First-principles data

Task: estimate the r2SCANh result for Sr4Lu6O13 (C2/m).
Answer: magnetic moment per atom 0.0 Bohr magnetons per atom

Q: What does r²SCAN give for O<sub>12</sub>Si<sub>3</sub>Sr<sub>3</sub>Tb<sub>2</sub> (Ia-3d, #230) (remark: 4f moments left out)?
A: The magnetic moment per atom is 0.0 Bohr magnetons per atom.

Q: What does r2SCAN+rVV10 give for AgCu<sub>2</sub>Se<sub>4</sub>V (P-42m, #111)?
A: The magnetic moment per atom is 0.0 Bohr magnetons per atom.

Task: estimate the r2SCAN+rVV10 result for gudmundite (FeSSb).
Answer: magnetic moment per atom 0.0 Bohr magnetons per atom

Q: What does r2SCAN+rVV10 give for Cs<sub>2</sub>F<sub>6</sub>Th (Fm-3m, #225)?
A: The magnetic moment per atom is 0.0 Bohr magnetons per atom.

Q: What does GGA-PBE give for RuPt3 (Pm-3m)?
A: The magnetic moment per atom is 0.0 Bohr magnetons per atom.

Q: What does r2SCAN+U give for F<sub>4</sub>MnNa<sub>4</sub>O (Cm, #8)?
A: The magnetic moment per atom is 0.0 Bohr magnetons per atom.

Q: What does r²SCAN give for N<sub>4</sub>Ta<sub>3</sub>Zr<sub>5</sub> (P4/mmm, #123)?
A: The magnetic moment per atom is 0.0 Bohr magnetons per atom.